Task: estimate the DFT (r2SCAN) result for C1 Zr1 (#225) (under (001)[110] shear, all other stress components relaxed) (remark: not checked against measurements).
Answer: engineering shear strain at the peak stress 24.5 %